Q: What does HSE06 give for MnTe in P4/nmm (remark: not the ground state)?
A: The magnetization M is 2.1 μB per atom.

Q: What does HLE17 give for CuFeSb$_2$O$_6$ in R3 (remark: doubtful: the run may have ended in a false, metastable or unconverged electronic or spin state)?
A: The magnetization M is 0.2 μB per atom.

Task: estimate the r2SCAN+rVV10 result for RhSi$_4$O$_{10}$ in P4/ncc.
Answer: magnetization M 0.2 μB per atom

Task: estimate the M06-2X result for SnFeLaBaO$_6$ in Pc (spins ferromagnetic).
Answer: magnetization M 0.5 μB per atom